AlN, defect pair of an yttrium-on-aluminum substitution and an yttrium-on-aluminum substitution (Y_Al–Y_Al), charge -1, spin 1/2, about Cs symmetry, nucleus: N with 3 Al at 1.82 to 1.86 Å and 1 Y at 2.17 Å, 2.17 Å from the atom with the most spin, mean of 2 alike by hybrid DFT (HSE06) -> net p spin on the atom (in its PAW sphere) 0.009 electrons
amorphous In-Ga-Zn-O (In:Ga:Zn = 1:3:6), O atom (bonded to 1 In, 1 Ga and 1 Zn; 3.24 Å from the defect) at an O vacancy with one H 2.5 Å away (charge -1; as H on metal; the missing O was bonded to 1 Ga and 2 Zn; the metals nearest to the vacant site are Zn at 1.3 Å, Ga at 1.7 Å, Ga at 2.8 Å, Zn at 2.9 Å and Zn at 3.4 Å) by DFT (r2SCAN) (remark: such values missed their lab check; a learned potential made the glass; metals trap two of the electrons, and in HSE06 such forms are almost never as stable as charge +1) -> quadrupole coupling C_Q of ¹⁷O 4.51 MHz, field-gradient asymmetry η 0.83